At the DFT-PBE level, ordered In0.5Ga0.5Se0.25Te0.75 (Fmm2) (+1.5% uniaxial strain parallel to [010]) shows an a of 6.700 Å, a lattice parameter b of 12.14 Å, a lattice constant c of 12.03 Å, a density of 5.638 g/cm³, an average nearest-neighbor distance of 2.768 Å and a shortest Te nearest-neighbour distance of 2.684 Å. At the DFT-PBE level, MnAu (Pm-3m) (with the lattice vectors of MnPd) shows a net spin moment of 0.00 μ_B/atom.